compound	space group	theory	result
NbO2F	Amm2	the learned potential PET-MAD, at its own relaxed structure and not DFT's	V_0 (MLIP-relaxed structure) 15.40 Å^3/atom; ML-potential energy of formation for structures optimised with the same potential -2.977 eV per atom; machine-learned force field energy above the hull of competing phases at MLFF-optimised geometries 110 meV per atom
orthorhombic CaCuO2	Cmmm	HSE06	formation enthalpy -1.80 eV per atom
monoclinic Sr5C2Te	Cm	r²SCAN	calculated density 3.19 g/cm³; energy relative to the most stable decomposition products 39 meV per atom; cohesive energy (E_coh) 3.85 eV per atom; total DOS at the Fermi energy 0.28 per eV per atom
orthorhombic CsTlO2	Fdd2	r²SCAN	mean atomic volume 21.6 Å^3/atom
monoclinic Fe7Co3Al10	P2/m	r²SCAN	mean atomic volume 12.2 Å^3/atom
trigonal Ta3CN	P3m1	r²SCAN	shear modulus 145 GPa; Young's modulus E 373 GPa
trigonal CoPdSb2	P-3m1	r2SCAN+rVV10	formation enthalpy -0.23 eV per atom
triclinic GeIrO3	P-1	r²SCAN	mean atomic volume 10.3 Å^3/atom
PtSn4	Ccce	r²SCAN	formation enthalpy -0.22 eV per atom
monoclinic Cu5Te2F	P21/c	r2SCAN+rVV10	formation enthalpy -0.35 eV per atom
orthorhombic Mn5CP2	Cmcm	r2SCAN+rVV10	formation enthalpy -0.27 eV per atom
orthorhombic Cu3ZnO4	C222	r²SCAN	mean atomic volume 11.0 Å^3/atom